First-principles data

| compound | symmetry | functional | remark | TaRuAu–MoRuAu mixing energy (I4mm endmembers as reference) [meV per atom] |
|---|---|---|---|---|
| Ta3MoRu4Au4 | Imm2 | MACE-MPA-0 (machine-learned potential) | doubtful: the cell and its end members may not have kept one structure | 8.221 |
| TaMoRu2Au2 | Amm2 | N12 | doubtful: the cell and its end members may not have kept one structure | 11.90 |